* rock-salt titanium carbide (Fm3̄m): DFT (r2SCAN) computed band gap 0.0 eV